{"formula": "Sr", "sg": "Im-3m", "observed": "Sr (Fm-3m): shear modulus = 6.03 GPa; Sr (fcc, Fm-3m): Young's modulus = 15.69 GPa", "xc": "DFT-r2SCAN", "electronic density of states near the Fermi level (within about 0.2 eV) [states/eV per atom]": 1.451, "mean Fermi velocity ⟨v_F⟩ [10⁵ m/s]": 2.939, "Voigt–Reuss–Hill shear modulus [GPa]": 3.52, "aggregate Young's modulus Y (VRH) [GPa]": 9.49, "elastic stiffness constant C11 [GPa]": 10.89, "elastic stiffness constant C12 [GPa]": 10.03}
{"formula": "Fe1 Ir2 Sn3", "sg": "#65", "xc": "AM05", "electronic density of states near the Fermi level (within about 0.2 eV) [states/eV per atom]": 0.909, "spin polarization around the Fermi energy [%]": -66.66, "largest atomic spin magnetic moment [μB]": 1.668}
{"formula": "CuSnO2", "sg": "P4mm", "xc": "PBE+D3(BJ)", "electronic density of states near the Fermi level (within about 0.2 eV) [states/eV per atom]": 0.436, "mean Fermi velocity ⟨v_F⟩ [10⁵ m/s]": 3.379}
{"formula": "Ge5 Si1 Sn2", "sg": "#160", "xc": "SCAN", "electronic density of states near the Fermi level (within about 0.2 eV) [states/eV per atom]": 0.132}
{"formula": "Ba1 Nb2 O6 Pb1", "sg": "#225", "xc": "DFT-PBE", "electronic density of states near the Fermi level (within about 0.2 eV) [states/eV per atom]": 0.333, "Voigt–Reuss–Hill shear modulus [GPa]": 61.48, "aggregate Young's modulus Y (VRH) [GPa]": 165.0, "elastic stiffness constant C11 [GPa]": 309.8, "elastic stiffness constant C12 [GPa]": 106.1, "elastic stiffness constant C44 [GPa]": 43.31}
{"formula": "Co1 Pd1 Si4", "sg": "#166", "xc": "DFT-PBE", "electronic density of states near the Fermi level (within about 0.2 eV) [states/eV per atom]": 0.176}
{"formula": "C2 Cr1 Ti1", "sg": "#166", "case": "under biaxial strain of +1.5% in the (0001) plane", "xc": "DFT-PBE", "electronic density of states near the Fermi level (within about 0.2 eV) [states/eV per atom]": 0.548, "mean Fermi velocity ⟨v_F⟩ [10⁵ m/s]": 2.681}
{"formula": "Al2 Rh1 Ru1", "sg": "#225", "xc": "DFT-PBEsol", "electronic density of states near the Fermi level (within about 0.2 eV) [states/eV per atom]": 0.288, "mean Fermi velocity ⟨v_F⟩ [10⁵ m/s]": 7.902, "Voigt–Reuss–Hill shear modulus [GPa]": 127.4, "aggregate Young's modulus Y (VRH) [GPa]": 320.0, "elastic stiffness constant C11 [GPa]": 390.2, "elastic stiffness constant C12 [GPa]": 132.9}
{"formula": "Al4 P2 Se1 Te1", "sg": "#42", "xc": "SCAN", "electronic density of states near the Fermi level (within about 0.2 eV) [states/eV per atom]": 0.306}
{"formula": "La2 O6 Ru1 V1", "sg": "#123", "case": "at p = 5 GPa", "xc": "DFT-PBE", "remark": "doubtful", "electronic density of states near the Fermi level (within about 0.2 eV) [states/eV per atom]": 0.493, "largest atomic spin magnetic moment [μB]": 1.274}
{"formula": "GeAl2", "sg": "P-3m1", "xc": "SCAN", "electronic density of states near the Fermi level (within about 0.2 eV) [states/eV per atom]": 0.406}
{"formula": "As1 Mn1 Pd2", "sg": "#225", "xc": "MS2", "electronic density of states near the Fermi level (within about 0.2 eV) [states/eV per atom]": 0.378, "mean Fermi velocity ⟨v_F⟩ [10⁵ m/s]": 5.901, "spin polarization around the Fermi energy [%]": 5.47, "largest atomic spin magnetic moment [μB]": 4.025}
{"formula": "Al1 Mg2 Tl1", "sg": "#216", "case": "in the unit cell of Mg2TlIn", "xc": "rSCAN", "electronic density of states near the Fermi level (within about 0.2 eV) [states/eV per atom]": 0.405}
{"formula": "Heusler MnCo2Ga", "sg": "#225", "observed": "ordered moment = 3 μB (L21, for Mn)", "xc": "WC", "electronic density of states near the Fermi level (within about 0.2 eV) [states/eV per atom]": 0.547, "mean Fermi velocity ⟨v_F⟩ [10⁵ m/s]": 1.944, "spin polarization around the Fermi energy [%]": 76.41, "largest atomic spin magnetic moment [μB]": 2.604}
{"formula": "CrB4", "sg": "Pnnm", "xc": "DFT (LDA)", "electronic density of states near the Fermi level (within about 0.2 eV) [states/eV per atom]": 0.082}
{"formula": "Nb3 P4 Ta1", "sg": "#47", "xc": "WC", "electronic density of states near the Fermi level (within about 0.2 eV) [states/eV per atom]": 0.693}